MACE-MPA-0 (machine-learned potential) gives Ca2La4In2SO (I4/mmm) a formation energy from the elements of -1.21 eV/atom.

DFT (r2SCAN) gives hexagonal CoSiN2 (P63/mmc) a formation energy from the elements of 0.16 eV/atom.